HSE06+D3(BJ) run on C6H3F5O3Se in No. 2, at a pressure of 1 GPa finished: theoretical band-gap energy = 4.74 eV
vdW-DF-cx run on KTlZn2As2 in P-3m1 finished: theoretical band-gap energy = 0.29 eV
HSE06 run on ScTi3Bi2P2 in No. 187, ordered P3m1 structure with 28% unlike-atom pairs finished: theoretical band-gap energy = 0.00 eV
rev-vdW-DF2 run on TeAsI in No. 11, +2.4% (100) biaxial strain, out-of-plane dimension fixed finished: theoretical band-gap energy = 0.87 eV
optPBE-vdW run on NbPtAl in No. 189, at the lattice parameters of NbPtIn finished: theoretical band-gap energy = 0.00 eV
LAK run on Al6AsP5 in No. 8, uniaxially strained by -1% along [001] finished: theoretical band-gap energy = 2.21 eV
HSE06 run on Fe4As3PSe4 in No. 2, ordered P-1 structure with 40% unlike-atom pairs finished: theoretical band-gap energy = 1.20 eV
HSE06 run on Cd5HgS3Te3 in Cm finished: theoretical band-gap energy = 1.11 eV